Calculations on InGeSe [R-3m] with HSE06 yield a least vertical distance from the electrons' band to the next, near its edge, in HSE06, up to 5 eV of 0.87 eV.
Calculations on SnGe7Te8 [R3m] with HSE06 yield a least vertical distance from the electrons' band to the next, near its edge, in HSE06, up to 5 eV of 0.02 eV.
With HSE06, we obtain for ordered In0.25Al0.75P [P-43m] a least vertical distance from the electrons' band to the next, near its edge, in HSE06, up to 5 eV of 0.01 eV.
With HSE06, we obtain for ordered MgTe0.75Se0.25 [P-4m2] a least vertical distance from the electrons' band to the next, near its edge, in HSE06, up to 5 eV of 0.65 eV.
Calculations on Ba3Sn2P4 [P21/c] with HSE06 yield a least vertical distance from the electrons' band to the next, near its edge, in HSE06, up to 5 eV of 0.04 eV.
With HSE06, we obtain for ordered ZnTe0.5Se0.5 [R3m] a least vertical distance from the electrons' band to the next, near its edge, in HSE06, up to 5 eV of 1.74 eV.
Calculations on In2AlN3 [Cmc21] with HSE06 yield a least vertical distance from the electrons' band to the next, near its edge, in HSE06, up to 5 eV of 2.54 eV.
With HSE06, we obtain for In2AlP3 [Imm2] a least vertical distance from the electrons' band to the next, near its edge, in HSE06, up to 5 eV of 0.51 eV.
Calculations on InGaO3 II with HSE06 yield a least vertical distance from the electrons' band to the next, near its edge, in HSE06, up to 5 eV of 1.89 eV.
Calculations on Zn3BeSe4 [P-43m] with HSE06 yield a least vertical distance from the electrons' band to the next, near its edge, in HSE06, up to 5 eV of 0.73 eV.
Calculations on Ga4SiO8 [C2/m] with HSE06 yield a least vertical distance from the electrons' band to the next, near its edge, in HSE06, up to 5 eV of 2.46 eV.
Calculations on ordered GeTe0.75Se0.25 [P2/c] with HSE06 yield a least vertical distance from the electrons' band to the next, near its edge, in HSE06, up to 5 eV of 0.01 eV.
Calculations on ordered CdTe0.75Se0.25 [Pmm2] with HSE06 yield a least vertical distance from the electrons' band to the next, near its edge, in HSE06, up to 5 eV of 1.82 eV.
With HSE06, we obtain for ordered Mg0.5Zn0.5S [P-4m2] a least vertical distance from the electrons' band to the next, near its edge, in HSE06, up to 5 eV of 0.70 eV.
With HSE06, we obtain for BaTe3 [P-421m] a least vertical distance from the electrons' band to the next, near its edge, in HSE06, up to 5 eV of 0.24 eV.
With HSE06, we obtain for Ba3Ga4O9 [P-1] a least vertical distance from the electrons' band to the next, near its edge, in HSE06, up to 5 eV of 1.64 eV.
Calculations on InGa2N3 [Cmc21] with HSE06 yield a least vertical distance from the electrons' band to the next, near its edge, in HSE06, up to 5 eV of 2.65 eV.
With HSE06, we obtain for Mg2ZnSe2S [Cmc21] a least vertical distance from the electrons' band to the next, near its edge, in HSE06, up to 5 eV of 1.02 eV.
Calculations on Mg3Ga2Se6 [R3] with HSE06 yield a least vertical distance from the electrons' band to the next, near its edge, in HSE06, up to 5 eV of 1.47 eV.
With HSE06, we obtain for Ruddlesden–Popper Ba3Sn2O7 a least vertical distance from the electrons' band to the next, near its edge, in HSE06, up to 5 eV of 1.88 eV.
With HSE06, we obtain for SrGa2As2O7 [Pnma] (carriers: electrons) a least vertical distance from the electrons' band to the next, near its edge, in HSE06, up to 5 eV of 0.00 eV.